Ge1 Mg1 O6 Y2 (Pmc21, No. 26) by r2SCAN -> volume 12.5 Å³/atom
Bi1 Ca2 O6 V1 (Cmc21, No. 36), ion: O, by: vacancy, directions: 1 by HSE06 (on a learned potential's structures, which DFT didn't relax again where its forces were small, with any size correction from that potential's own relaxations, and in HSE06's lattice) (remark: here with no correction for the supercell's size) -> migration barrier for O by vacancies along the easiest path, by HSE06 0.49 eV
Ba1 Pd2 Sn1 (Pmmn, No. 59) by r2SCAN -> shear modulus 18 GPa, Young's modulus 48 GPa
pirquitasite (silver zinc tin sulfide) (I-4, No. 82) by r2SCAN -> shear modulus 17 GPa, Young's modulus 47 GPa
Hf5In2B8 (P-6m2) by r2SCAN -> bulk modulus 181 GPa
Ni1 O6 Rh2 (P42/mnm, No. 136) by r2SCAN -> shear modulus 71 GPa, Young's modulus 194 GPa
Hf2 N1 Sc1 (P3m1, No. 156) by r2SCAN -> shear modulus 80 GPa, Young's modulus 200 GPa
Be1 Os1 Si1 (Ama2, No. 40) by r2SCAN -> calculated least direct gap 0.84 eV
Mn1 O48 Ti23 (Cm, No. 8) by r2SCAN+U -> calculated band gap 2.53 eV
Cs8 Ge1 S16 Zn11 (P1, No. 1) by r2SCAN -> holes' distance to the next band at their edge 1.02 eV, holes' least distance to the next band, among the states near their edge 0.78 eV, distance from the holes' edge to the other spin's 0.00 eV
ordered Ga0.75Al0.25N (Cmc21, No. 36), C-for-N substitution (C_{N}) by the study of a defect (r2SCAN+rVV10, along one configuration coordinate) -> room-temperature width of the acceptor's emission band 0.45 eV, defect's Huang-Rhys factor 6.9
Ho5 Pt4 (101) (Pnma, No. 62) by r2SCAN -> surface energy 1.20 J/m2
CsW3S7 (C2), (001) surface by r2SCAN+rVV10 -> surface energy 0.14 J/m2
iron antimonate (P2/c, No. 13) by r2SCANh -> calculated least direct gap 3.37 eV, density 5.47 g/cm³, energy above competing phases 63 meV/atom [experiment: FeSbO4 (rutile, P42/mnm): density = 6 g/cm³ (powder)]
Cl8 Co12 Hg2 O41 Si16 (Cm, No. 8) by r2SCAN+U+rVV10 (remark: the magnetic order is undecided) -> largest atomic moment 2.60 μB, magnetisation 0.31 T, lead of parallel spins over the best other order 0.0 meV per magnetic atom
brookite titanium dioxide (210), on: cation by r2SCAN -> adsorption energy of H2O on a metal or metalloid ion -1.16 eV, adsorption energy of NH3 on a metal or metalloid ion -1.25 eV, adsorption energy of H2O on a metal or metalloid ion less that of NH3 0.09 eV